[r2SCAN+rVV10] Cs3Pb2Br9 (cesium lead bromide) (P-3m1): Pb 6s PDOS at EF (states/eV/Pb atom) = 0.15, Pb 6p PDOS at EF (states/eV/Pb atom) = 0.018, Br 4p PDOS at EF (states/eV/Br atom) = 0.094
[r2SCAN+rVV10] Ag2 Bi1 Ge1 S4 (Pmn2_1): Ag 4d PDOS at EF (states/eV/Ag atom) = 0.013, Bi 6s PDOS at EF (states/eV/Bi atom) = 0.007, Bi 6p PDOS at EF (states/eV/Bi atom) = 0.69, Ge 4s PDOS at EF (states/eV/Ge atom) = 0.072, Ge 4p PDOS at EF (states/eV/Ge atom) = 0.056, S 3p PDOS at EF (states/eV/S atom) = 0.085
[DFT-r2SCAN] Ca8LaPt6 intermetallic (R-3): Ca 3d PDOS at EF (states/eV/Ca atom) = 0.24, La 5d PDOS at EF (states/eV/La atom) = 0.40, La 4f PDOS at EF (states/eV/La atom) = 0.074, Pt 5d PDOS at EF (states/eV/Pt atom) = 0.069
[DFT-r2SCAN] Pt3 S1 Se4 Y8 (R-3m): Y 4d PDOS at EF (states/eV/Y atom) = 0.96, Pt 5d PDOS at EF (states/eV/Pt atom) = 0.14, Se 4p PDOS at EF (states/eV/Se atom) = 0.10, S 3p PDOS at EF (states/eV/S atom) = 0.063